Calculated properties

## N2H4(a) → NH2NH(a) + H(a) on the Ru(0001) surface with a preadsorbed fluorine density of 11.8 atoms/nm², cell cross-section 1.02 nm^2
r2SCAN+rVV10//rev-vdW-DF2 results
remark: not checked against measurements
reaction energy (each species adsorbed separately): 1.08 eV

## amorphous 10:1:1 indium-gallium-zinc oxide, O atom (bonded to 3 In; 3.80 Å from the defect) at interstitial H (charge +1; as a hydroxyl; nearest metals Ga at 2.4 Å, In at 2.6 Å, In at 2.8 Å, In at 2.9 Å and Zn at 3.2 Å)
HSE06 on r2SCAN geometries results
remark: such values missed their lab check; a learned potential made the glass; includes a lasting rearrangement of the glass
quadrupole coupling C_Q of ¹⁷O: 4.03 MHz